DFT results

F⁻ formation from gaseous C2F5CH=CH2 by electron-induced ion-pair dissociation, leaving CF3CFCHCH2⁺, parent molecule: 3,3,4,4,4-pentafluoro-1-butene | r2SCAN-D4//ωB97X-D3(BJ) (remark: not checked against measurements) | thermochemical threshold energy at 0 K: 9.47 eV
the gas-phase dissociative electron attachment e⁻ + TeMeCl → TeCl⁻ + CH3 | B2GP-PLYP-D3(BJ)//ωB97X-D3(BJ) (remark: not checked against measurements) | thermochemical threshold energy at 0 K: -0.10 eV